Calculated properties

r2SCAN+rVV10 predicts that orthorhombic FrCuThS3 (space group Cmcm) has an electron density of states mass of 1.1 m_e, an effective density of conduction states at 300 K of 3e+19 per cm³, a distance to the next conduction band of 0.17 eV, a hole mass of 2.1 m_e, a hole density of states mass of 4.0 m_e and an effective density of valence states at 300 K of 2e+20 per cm³.
r2SCAN+U+rVV10 gives monoclinic CsScCrCl6 (space group C2) an electron density of states mass of 9.0 m_e, an effective density of conduction states at 300 K of 6.8e+20 per cm³, a distance to the next conduction band of its spin of 0.41 eV, a distance to the conduction bottom of the other spin of 0.48 eV, a hole density of states mass of 13 m_e and an effective density of valence states at 300 K of 1.1e+21 per cm³.
r2SCAN+U+rVV10 gives trigonal CsCaCrCl6 (space group P312) an electron density of states mass of 9.8 m_e, an effective density of conduction states at 300 K of 7.7e+20 per cm³, a distance to the next conduction band of its spin of 0.00 eV, a distance to the conduction bottom of the other spin of 1.34 eV, a hole mass of 15 m_e and a hole density of states mass of 7.6 m_e.
r2SCAN+rVV10 gives NaCaScCl6 (space group P-31c) an electron density of states mass of 20 m_e, an effective density of conduction states at 300 K of 2.3e+21 per cm³, a distance to the next conduction band of 0.00 eV, a hole mass of 2.7 m_e, a hole density of states mass of 4.2 m_e and an effective density of valence states at 300 K of 2.2e+20 per cm³.
DFT-r2SCAN predicts that orthorhombic NaLa2GaS5 (space group Cmc21) has an electron density of states mass of 1.2 m_e, an effective density of conduction states at 300 K of 3.1e+19 per cm³, a distance to the next conduction band of 0.24 eV, a hole mass of 0.80 m_e, a hole density of states mass of 1.0 m_e and an effective density of valence states at 300 K of 2.6e+19 per cm³.
DFT-r2SCAN gives K4Na2Si6O15 (space group C2/c) an electron density of states mass of 0.52 m_e, an effective density of conduction states at 300 K of 9.3e+18 per cm³, a distance to the next conduction band of 1.08 eV, a hole mass of 47 m_e, a hole density of states mass of 18 m_e and an effective density of valence states at 300 K of 2e+21 per cm³.
r2SCAN+rVV10 gives triclinic C10H7Br3N2O (space group P-1) an electron density of states mass of 4.0 m_e, an effective density of conduction states at 300 K of 2e+20 per cm³, a distance to the next conduction band of 0.16 eV, a hole mass of 8.8 m_e, a hole density of states mass of 9.7 m_e and an effective density of valence states at 300 K of 7.5e+20 per cm³.
r2SCAN+U gives NaNiZr2F11 (space group C2/m) an electron density of states mass of 28 m_e, an effective density of conduction states at 300 K of 3.8e+21 per cm³, a distance to the next conduction band of its spin of 0.04 eV, a hole mass of 21 m_e, a hole density of states mass of 16 m_e and an effective density of valence states at 300 K of 1.7e+21 per cm³.